gaseous NHCHCHNH, 10 Pa in 100 Pa of N2 by unimolecular rate theory on ωB97M-V//PBE0-D3(BJ) (remark: this method missed its lab check on main-group rates; faster routes may be missing) => upper bound on the total one-step unimolecular decomposition rate constant, as log10(k/s⁻¹), at 100 °C -36.3, upper bound on the total one-step unimolecular decomposition rate constant, as log10(k/s⁻¹), at 200 °C -24.9, upper bound on the total one-step unimolecular decomposition rate constant, as log10(k/s⁻¹), at 300 °C -17.6, upper bound on the total one-step unimolecular decomposition rate constant, as log10(k/s⁻¹), at 400 °C -12.4, T(k_tot,upper = 0.01 s⁻¹) for one-step unimolecular decomposition 800 °C
C + Rb system (two neutral atoms in free space), lowest-lying state found, measured from the free-atom dissociation limit by scalar-relativistic LDA (remark: not checked against measurements) => interatomic potential at 0.9 Å 69.85 eV, interatomic potential at 1 Å 42.67 eV, interatomic potential at 1.1 Å 26.06 eV, interatomic potential at 1.2 Å 15.97 eV, interatomic potential at 1.3 Å 9.825 eV, interatomic potential at 1.4 Å 6.010 eV
H2F3⁻-induced splitting of Si(OSiH3)F2-OSiH3 (SiO2 model cluster) at its Si–O bond under aqueous conditions, with 3 extra explicit water molecules and 1 M etchant, via an associative route by LC-ωPBE-D3(BJ)/SMD//B3LYP-D4 (remark: this method missed its lab check) => Gibbs free energy of the reactant complex relative to the separated reactants at 25 °C 27.9 kJ/mol, Gibbs free energy of the first transition state (Si-F bond formation and H transfer) relative to the separated reactants at 25 °C 40.0 kJ/mol, relative Gibbs energy of intermediate 1 (adduct, 25 °C, separated reactants = 0) 12.4 kJ/mol, G(TS2) − G(separated reactants) at 25 °C (TS2: Si–F formation + 2 H transfers) 37.7 kJ/mol, ΔG(IM2) relative to isolated reactants (adduct, T = 25 °C) 9.5 kJ/mol, Gibbs energy ΔG at 25 °C of the third intermediate (an adduct) referenced to infinitely separated reactants 9.4 kJ/mol
gaseous HfBr(NMe2)⁻, doublet, anion of: bromo(dimethylamido)hafnium by ωB97X-D3(BJ) => Hf Hirshfeld charge -0.17 e, Br Hirshfeld charge -0.42 e, sum of Hirshfeld atomic charges in the dimethylamido ligand -0.41 e, Hirshfeld spin population ρ_spin(Hf) 0.97, Hirshfeld spin population ρ_spin(Br) 0.01, Hirshfeld spin on the dimethylamide ligand 0.02